compound; symmetry; method; remark; magnetic moment [μB per atom]
FeB2; P6/mmm; WC; -; 0.24
intermetallic YFeCo; Imma; DFT-r2SCAN; -; 1.03
CrMnO2F2; Cmmm; DFT-r2SCAN; -; 1.17
intermetallic PuRhGa; P6̄2m; BLYP+SOC; not the ground state; 1.50